Calculated properties

Tm$_{0.6}$Ta$_{0.4}$O$_{1.9}$/GaN stack / DFT-r2SCAN (remark: a learned potential made the glass) / insulator density: 8.552 g/cm³ / insulator's optical permittivity: 3.931
Ta$_{0.8}$Zn$_{0.2}$O$_{2.2}$/GaN stack / DFT-r2SCAN (remark: a learned potential made the glass) / insulator density: 6.853 g/cm³ / insulator's optical permittivity: 3.922
La$_{0.6}$Al$_{0.4}$O$_{1.5}$/1L MoS$_2$ stack / DFT-r2SCAN (remark: a learned potential made the glass; this method failed its lab check) / insulator density: 5.110 g/cm³ / insulator's optical permittivity: 3.589
Si$_{0.7}$Ta$_{0.3}$O$_{2.15}$/Ge stack / DFT-r2SCAN (remark: a learned potential made the glass; this method failed its lab check) / insulator density: 3.648 g/cm³ / insulator's optical permittivity: 2.543
SiZrO$_4$/4H-SiC stack / DFT-r2SCAN (remark: a learned potential made the glass) / insulator density: 3.390 g/cm³ / insulator's optical permittivity: 2.972
Sr$_{0.6}$Mg$_{0.4}$O/4H-SiC stack / DFT-r2SCAN (remark: a learned potential made the glass) / insulator density: 3.872 g/cm³ / insulator's optical permittivity: 3.162
Si$_{0.7}$Nd$_{0.3}$O$_{1.85}$/4H-SiC stack / DFT-r2SCAN (remark: a learned potential made the glass) / insulator density: 3.739 g/cm³ / insulator's optical permittivity: 2.708
Ta$_{0.9}$Sc$_{0.1}$O$_{2.4}$/Ga$_2$AsP stack / DFT-r2SCAN (remark: a learned potential made the glass; this method failed its lab check) / insulator density: 6.589 g/cm³ / insulator's optical permittivity: 3.896
amorphous Zr0.6La0.4O1.8 on GaN / DFT-r2SCAN (remark: a learned potential made the glass) / insulator density: 5.689 g/cm³ / insulator's optical permittivity: 4.387
Mg$_{0.9}$Ge$_{0.1}$O$_{1.1}$/4H-SiC stack / DFT-r2SCAN (remark: a learned potential made the glass) / insulator density: 3.150 g/cm³ / insulator's optical permittivity: 2.889
Mg$_{0.9}$Ge$_{0.1}$O$_{0.67}$N$_{0.29}$/4H-SiC stack / DFT-r2SCAN (remark: a learned potential made the glass) / insulator density: 3.071 g/cm³ / insulator's optical permittivity: 3.488
amorphous Zr0.7Tm0.3O1.85 on 4H-SiC / DFT-r2SCAN (remark: a learned potential made the glass) / insulator density: 6.336 g/cm³ / insulator's optical permittivity: 4.289
amorphous ZrO2 on GaN / DFT-r2SCAN (remark: a learned potential made the glass) / insulator density: 5.262 g/cm³ / insulator's optical permittivity: 4.525
Ga$_{0.9}$B$_{0.1}$O$_{1.5}$/4H-SiC stack / DFT-r2SCAN (remark: a learned potential made the glass) / insulator density: 4.685 g/cm³ / insulator's optical permittivity: 3.257
Sc$_{0.6}$Si$_{0.4}$O$_{1.03}$N$_{0.44}$/GaN stack / DFT-r2SCAN (remark: a learned potential made the glass) / insulator density: 3.230 g/cm³ / insulator's optical permittivity: 3.908
amorphous Hf0.8Mg0.2O1.8 on Si / DFT-r2SCAN (remark: a learned potential made the glass; this method failed its lab check) / insulator density: 8.253 g/cm³ / insulator's optical permittivity: 3.931
amorphous Si0.9Al0.1O1.95 on GaN / DFT-r2SCAN (remark: a learned potential made the glass) / insulator density: 2.259 g/cm³ / insulator's optical permittivity: 2.162
Si$_{0.7}$Zn$_{0.3}$O$_{1.7}$/4H-SiC stack / DFT-r2SCAN (remark: a learned potential made the glass) / insulator density: 2.815 g/cm³ / insulator's optical permittivity: 2.365
Zn$_{0.9}$Ti$_{0.1}$O$_{1.1}$/1L MoS$_2$ stack / DFT-r2SCAN (remark: a learned potential made the glass; this method failed its lab check) / insulator density: 5.171 g/cm³ / insulator's optical permittivity: 4.192
amorphous Mg0.5Si0.5O1.29N0.14 on GaN / DFT-r2SCAN (remark: a learned potential made the glass) / insulator density: 2.527 g/cm³ / insulator's optical permittivity: 2.503
Si$_{0.8}$Ti$_{0.2}$O$_{1.22}$N$_{0.52}$/4H-SiC stack / DFT-r2SCAN (remark: a learned potential made the glass) / insulator density: 2.506 g/cm³ / insulator's optical permittivity: 2.994
Ga$_{0.9}$Sc$_{0.1}$O$_{0.91}$N$_{0.39}$/4H-SiC stack / DFT-r2SCAN (remark: a learned potential made the glass) / insulator density: 4.940 g/cm³ / insulator's optical permittivity: 4.110
Si$_{0.7}$Hf$_{0.3}$O$_2$/GaAs stack / DFT-r2SCAN (remark: a learned potential made the glass; this method failed its lab check) / insulator density: 3.711 g/cm³ / insulator's optical permittivity: 2.463
GeZnO$_3$/4H-SiC stack / DFT-r2SCAN (remark: a learned potential made the glass) / insulator density: 4.438 g/cm³ / insulator's optical permittivity: 3.136